Calculated properties

| Compound | Symmetry | System | Method | Remark | Result |
|---|---|---|---|---|---|
| Cu<sub>2</sub>GaAlO<sub>4</sub> | P-3m1 | -1% uniaxial strain along [11-20] | PBE0 | - | computed minimum direct energy gap 4.601 eV |
| Bi | Pm-3m | at 10 GPa | WC+SOC | - | mean Fermi velocity ⟨v<sub>F</sub>⟩ 14.10 10⁵ m/s |
| SrCa<sub>6</sub>Cd | P4/mmm | - | PET-OMat-S (machine-learned potential) | doubtful: it relaxed to a cell whose proportions differ from the given one's by over 8% | atomic volume 39.6 A^3/atom |
| LaPd<sub>3</sub>B | Pm-3m | at 8 GPa | PBEsol | - | N(E) within ~0.2 eV of E<sub>F</sub> 0.893 states/eV per atom |
| In<sub>3</sub>Ga<sub>5</sub>N<sub>8</sub> | P3m1 | - | RPBE | doubtful: it includes the strain energy of another functional's geometry | formation energy from the elements -0.01 eV/atom |
| Ga<sub>2</sub>PSb | P-4m2 | +1.5% biaxial strain in the (001) plane, other dimensions held | PET-MAD-S 1.6 (machine-learned potential) | - | lowest optical-branch frequency at the BZ center (negative for an imaginary mode) 80.68 1/cm |
| TiTaNbC<sub>3</sub> | P-3m1 | P-3m1 order with 0% unlike pairs | PBEsol | - | formation energy from the elements -0.77 eV/atom |
| CdCl2-type CoCl<sub>2</sub> | - | -0.8% uniaxial strain along [11-20] | vdW-DF-C09 | without LO-TO splitting | ω<sub>max</sub>(Γ) 274 1/cm |
| VSn<sub>2</sub>S<sub>3</sub>Se<sub>3</sub> | P3m1 | -2.4% uniaxial strain along [1-100] | PBE+D3(BJ) | - | magnetic moment 0.12 μB per atom |
| RhCo | P-6m2 | +1.2% biaxial strain in the (10-10) plane | PBEsol | - | magnetic moment 1.21 μB per atom |
| GaAlN2 | P3m1 | -1.5% uniaxial strain along [11-20] | PBE+SOC | - | computed minimum direct energy gap 3.104 eV |
| ScIn3O6 | R3 | +1.6% biaxial strain in the (0001) plane | PBEsol | - | electron effective mass 0.25 m_0 |